Calculated properties

Crystal, Case, Method, Remark, EB(Cl 2p3/2) minus mean EB of the 5 Cl bonded to Ta in gaseous TaCl5 [eV]
clean (001) face of HfO2 in the monoclinic phase, "Cl atom (bonded to Ta; Cl-Ta 2.33 Å) of intact adsorbed TaCl5, adsorption density 0.95 nm⁻²", PBEsol ΔSCF on r2SCAN+rVV10 geometries, "not checked against measurements; the surface is metastable, as it has a lower form; at best metastable, as a reacted form is lower", -1.12